the dissociative (e,2e) ionization of gas-phase CH₃CF₂CH₃ to CH₃⁺ and neutral CH₃CF₂ (parent molecule: 2,2-difluoropropane) was studied in ωB97M-V//ωB97X-D3(BJ), where its reaction threshold energy from thermochemistry at 0 K equals 13.83 eV.

the gas-phase dissociation IrMeCl3⁺ → IrCl3⁺ + CH3 was studied in ωB97M-V//ωB97X-D3(BJ) (remark: not checked against measurements; a ground state's spin is unsure), where its dissociation energy (T = 0 K) equals 2.86 eV.